Simulation summary

[DFT-r2SCAN] tetragonal scandium palladium sulfide (ScPd5S) in P4/mmm: average Sc Bader charge = 1.69 e, average Pd Bader charge = -0.25 e, average S Bader charge = -0.45 e